## HfZr2Se3Te3 (P3m1), Bi_Te center (site 3 of 3), 1 in 12
rev-vdW-DF2 results
density of states within about 0.4 eV of the Fermi energy: 0.295 states/eV per atom

## Sc-Hf compound Sc7Hf2 (P-31m)
WC results
density of states within about 0.4 eV of the Fermi energy: 1.628 states/eV per atom

## Ta4Nb2VC7 (tantalum niobium vanadium carbide) (R3m), Sn_Ta center (site 3 of 4), 25% Sn
PBEsol results
density of states within about 0.4 eV of the Fermi energy: 0.303 states/eV per atom

## Ta4V2C3 (tantalum vanadium carbide) (P3m1), Hf_Ta center (site 3 of 4), 1 in 16
r2SCAN+rVV10 results
density of states within about 0.4 eV of the Fermi energy: 0.385 states/eV per atom

## Zr2TiSi2 (zirconium titanium silicide) (P4/mbm), vanadium atom occupying a titanium lattice site, 1 in 6
optB88-vdW results
density of states within about 0.4 eV of the Fermi energy: 0.827 states/eV per atom

## Sr-Ga-Al compound Sr2Ga3Al5 (C222), Zn_Al center (site 2 of 4), 1 in 15
PBEsol results
density of states within about 0.4 eV of the Fermi energy: 0.263 states/eV per atom

## Sr-Cu-Al compound Sr3Cu4Al2 (C2/m), Y_Sr center (15-fold site), 1 in 9
r2SCAN results
density of states within about 0.4 eV of the Fermi energy: 0.473 states/eV per atom

## Hf2Zr3N5 (hafnium zirconium nitride) (I4/mmm), V_Zr^{×} center (site 1 of 2), 50-atom cell
r2SCAN results
density of states within about 0.4 eV of the Fermi energy: 0.260 states/eV per atom

## Ta-Ir compound Ta7Ir6 (R-3m), Zr_Ta center (15-fold site), 1 in 28
HSE06 results
density of states within about 0.4 eV of the Fermi energy: 0.651 states/eV per atom

## Mg-Pt-Au compound Mg3Pt2Au (P4/mmm), Mg_Au^{×} center, 54-atom cell
r2SCAN results
density of states within about 0.4 eV of the Fermi energy: 0.241 states/eV per atom

## Sr2Zn3Ga4Si (strontium zinc gallium silicide) (P-4m2)
WC results
density of states within about 0.4 eV of the Fermi energy: 0.325 states/eV per atom

## FeAl5 (I4/mcm), neutral Fe vacancy, 24-atom cell
TM results
density of states within about 0.4 eV of the Fermi energy: 0.500 states/eV per atom

## Ti-Al compound TiAl7 (P2/m)
r2SCAN results
density of states within about 0.4 eV of the Fermi energy: 0.448 states/eV per atom

## Mo-Al compound MoAl5 (C2/c), Re_Mo center, 1 in 6
r2SCAN results
density of states within about 0.4 eV of the Fermi energy: 0.276 states/eV per atom

## Hf5Ga2C3 (hafnium gallium carbide) (P-1)
SOGGA results
density of states within about 0.4 eV of the Fermi energy: 0.273 states/eV per atom

## Ti5TaSb2 (titanium tantalum antimonide) (P-4m2)
HSE06 results
density of states within about 0.4 eV of the Fermi energy: 1.093 states/eV per atom

## Hf3Nb4C2N5 (P1)
r2SCAN results
density of states within about 0.4 eV of the Fermi energy: 0.327 states/eV per atom

## V3Ga2N (vanadium gallium nitride) (P4132), O_N center, 1 in 4
LDA results
density of states within about 0.4 eV of the Fermi energy: 0.715 states/eV per atom

## Y-Au compound Y2Au (Pnma)
r2SCAN+D3(BJ) results
density of states within about 0.4 eV of the Fermi energy: 0.789 states/eV per atom

## SnGe (tin germanide) (Cm), V_Ge^{×} center (next to 1 Ge and 3 Sn), 36-atom cell
LDA results
density of states within about 0.4 eV of the Fermi energy: 0.248 states/eV per atom

## ScRhAu2 (P4/mmm), Mg substituting for Sc, 1 in 8
r2SCAN results
density of states within about 0.4 eV of the Fermi energy: 0.173 states/eV per atom

## Mg-Pd-Zn compound MgPd6Zn5 (Cmmm)
BEEF-vdW results
density of states within about 0.4 eV of the Fermi energy: 0.267 states/eV per atom

## MgAg2AsS4 (I-4), Cd_Ag center (site 2 of 2), 1 in 8
r2SCAN+SOC results
density of states within about 0.4 eV of the Fermi energy: 0.219 states/eV per atom

## Hf-Ni-Cu compound HfNi2Cu (I4/mmm), Zr_Hf center, 1 in 8
HSE06 results
density of states within about 0.4 eV of the Fermi energy: 0.297 states/eV per atom